- Pd4Au7 (#2), (010) slab, 9.7 Å thick: DFT-r2SCAN surface energy 1.29 J/m²
- VCoAs (#62), (001) slab, 6.8 Å thick: DFT-PBEsol surface energy 2.29 J/m²
- AlBiS2 (#166), (11-20) slab, 7.0 Å thick: DFT-PBEsol surface energy 0.45 J/m²
- Cd3HgS2Te2 (#156), (11-20) slab, 8.7 Å thick: DFT-PBEsol surface energy 0.18 J/m²
- Nb2Al3 (#12), (100) slab, 3.5 Å thick: PET-OMat-S (machine-learned potential) surface energy 1.80 J/m²
- WN2 (#181), (11-20) slab, 6.8 Å thick: DFT-r2SCAN surface energy 2.70 J/m²
- AgInBi (Immm), (001) surface, 11.7 Å film: PET-OMAD-S (machine-learned potential) surface energy 0.73 J/m²
- Pt3Ag (#166), (11-20) slab, 8.3 Å thick: DFT-HSE06 (remark: doubtful: it includes the strain energy of another functional's geometry) surface energy 1.82 J/m²
- LiScPdSn (#216), (110) slab, 9.1 Å thick: HISS+SOC (remark: doubtful: it includes the strain energy of another functional's geometry) surface energy 1.17 J/m²
- Al5PSb4 (#82), (100) slab, 19.0 Å thick: DFT-PBEsol surface energy 0.99 J/m²
- CsCl-type DyAl, (110) slab, 5.0 Å thick: PBEsol+SOC surface energy 1.08 J/m²
- D022 NbAl3, (100) slab, 7.6 Å thick: vdW-DF-cx (remark: doubtful: it includes the strain energy of another functional's geometry) surface energy 2.39 J/m²
- Ca2Pd2Bi (#127), (100) slab, 7.8 Å thick: PET-MAD-S 1.6 (machine-learned potential) surface energy 0.84 J/m²
- Rh4InSn6 (#121), (001) slab, 9.7 Å thick: PET-MAD-S 1.6 (machine-learned potential) surface energy 1.17 J/m²
- Mg5Pt6In (#71), (001) slab, 12.5 Å thick: DFT-PBEsol surface energy 1.67 J/m²
- Nb2RuAl3 (P63/mmc), (10-10) surface, 8.9 Å film: optB88-vdW (remark: doubtful: it includes the strain energy of another functional's geometry) surface energy 1.87 J/m²
- Ca5ZnIn4 (P4/mmm), (110) surface, 10.7 Å film: BEEF-vdW (remark: doubtful: it includes the strain energy of another functional's geometry) surface energy 0.64 J/m²
- Y2Ni2Sn (P4/mbm), (100) surface, 7.3 Å film: WC (remark: doubtful: it includes the strain energy of another functional's geometry) surface energy 1.68 J/m²
- PdAuIn2 (P4/mmm), (110) surface, 9.4 Å film: HSE12 (remark: doubtful: it includes the strain energy of another functional's geometry) surface energy 0.65 J/m²
- α-Li2O, (311) slab, 5.5 Å thick: HISS (remark: doubtful: it includes the strain energy of another functional's geometry) surface energy 1.55 J/m²
- TiNbNi (#46), (010) slab, 6.1 Å thick: optB88-vdW (remark: doubtful: it includes the strain energy of another functional's geometry) surface energy 2.52 J/m²
- TiSnS4 (#14), (001) slab, 6.1 Å thick: r2SCAN+SOC surface energy -0.13 J/m²
- Sr2Au2Sb (#71), (010) slab, 9.9 Å thick: DFT-PBEsol surface energy 0.56 J/m²
- Zn3S2Se (#156), (11-20) slab, 5.8 Å thick: PET-MAD-S 1.6 (machine-learned potential) surface energy 0.53 J/m²